Calculated properties

Formula & Space group & Functional & Band centre from the Fermi level (filled shells, As 4s) [eV] & Electrons per atom (filled shells, As 4p) & Band centre from the Fermi level (filled shells, As 4p) [eV] \\
\hline
Y2Co3NiAs4 & P-4m2 & r²SCAN & -12.16 & 3.7 & -4.54 \\